DFT (r2SCAN) gives an O atom (bonded to 2 In and 2 Zn; 2.69 Å from the defect) at an O vacancy holding one H (charge +1; as H on metal; the missing O was bonded to 3 In and 1 Zn; nearest metals In at 2.2 Å, In at 2.5 Å, Zn at 2.5 Å, In at 2.5 Å and In at 3.0 Å) in amorphous In-Ga-Zn oxide (In:Ga:Zn = 1:3:6) (remark: such values missed their lab check; a learned potential made the glass) a ¹⁷O QCC (C_Q) of -1.69 MHz and an EFG tensor asymmetry of 0.38.